DFT results

With ωB97M-V/SMD//B3LYP-D4 with no outer waters, we obtain for the aqueous species MgBr(H2O)5⁺ (octahedral, singlet) a Mg–Br Wiberg BO of 0.17, a lowest Mg–OH2 Wiberg bond index of 0.08 and a maximum Mg–OH₂ Wiberg bond index of 0.09.